compound  symmetry  case  theory  remark  directionally averaged hole effective mass (harmonic mean) [m₀]
HfZr₂SiO₈  Cm, #8  -  DFT (r2SCAN)  doubtful  5.558
Na2PtH4  I4/mmm  -  DFT-PBEsol  doubtful  2.007
Cs₂PdI₂F₄  C2/m, #12  +1% axial strain in the [010] direction  DFT-PBEsol  -  0.249
Cd3Be3SSe5  P3m1  -3% biaxial strain in the (0001) plane  PBEsol+D3  -  0.355
InSc₂BN₄  Cm, #8  -  DFT-PBEsol  -  1.202
NaLiS₂  P3m1, #156  P3m1 chemical order, 75% hetero-pairs  PBE+D4  doubtful  0.886
cubic barium titanium oxide  -  +0.5% axial strain in the [110] direction  vdW-DF-C09  doubtful  1.106
ZrPtS₂Se₂  -  ultrathin sheet, uniaxial ε = +1.5% along the shortest lattice translation  WC  -  0.688